First-principles data

Task: estimate the HSE06 hybrid DFT result for ordered PbHgS$_{1.5}$Te$_{0.5}$ (space group Pmmm) (remark: doubtful: it includes the strain energy of another functional's geometry).
Answer: enthalpy of formation -0.23 eV per atom

Q: What does WC give for HfVO$_{4}$ (space group P4/nmm) (remark: doubtful: it includes the strain energy of another functional's geometry)?
A: The enthalpy of formation is -2.90 eV per atom.

Q: What does r2SCAN meta-GGA give for CaFe$_{7}$O$_{12}$ (space group Im$\bar{3}$) (remark: not the ground state; doubtful: it includes the strain energy of another functional's geometry)?
A: The enthalpy of formation is -1.59 eV per atom.

Q: What does PET-OMat-S (machine-learned potential) give for ordered AlTe$_{0.5}$S$_{0.5}$ (space group P4/mmm)?
A: The enthalpy of formation is -0.25 eV per atom.

Task: estimate the r2SCAN+rVV10 result for C$_{6}$H$_{12}$Cl$_{2}$HgN$_{4}$O$_{3}$ (space group P$\bar{1}$).
Answer: enthalpy of formation -0.48 eV per atom

Q: What does BEEF-vdW give for Y$_{2}$Mn$_{2}$Ga$_{2}$Ge (space group C2/m) (remark: doubtful: it includes the strain energy of another functional's geometry)?
A: The enthalpy of formation is -0.31 eV per atom.

Q: What does LAK give for Fe2Cr3O8 (space group R3m) (remark: doubtful: it includes the strain energy of another functional's geometry)?
A: The enthalpy of formation is -2.04 eV per atom.

Task: estimate the r2SCAN+rVV10 result for CoNiAl2 (space group P4/mmm).
Answer: enthalpy of formation -0.59 eV per atom

Q: What does r2SCAN meta-GGA give for TiPd$_{2}$Au$_{4}$ (space group C2/m)?
A: The enthalpy of formation is -0.35 eV per atom.

Q: What does HSE06 hybrid DFT give for PtNiCu$_{2}$Al$_{6}$ (space group P3m1) (remark: doubtful: it includes the strain energy of another functional's geometry)?
A: The enthalpy of formation is -0.58 eV per atom.

Task: estimate the SevenNet-l3i5 (machine-learned potential) result for ordered In$_{0.25}$Al$_{0.75}$As$_{0.75}$P$_{0.25}$ (space group Amm2).
Answer: enthalpy of formation -0.44 eV per atom

Q: What does r2SCAN+rVV10 give for Rh$_{4}$Zn$_{3}$Sn (space group I4/mmm)?
A: The enthalpy of formation is -0.54 eV per atom.